- In2AlP3 (P-3m1): GGA-PBEsol density of states N(E) averaged over approximately EF ± 0.2 eV 0.474 states/eV per atom
- cubic titanium dihydride, (111) facet, 10.2 Å thick layer: r²SCAN density of states N(E) averaged over approximately EF ± 0.2 eV 0.661 states/eV per atom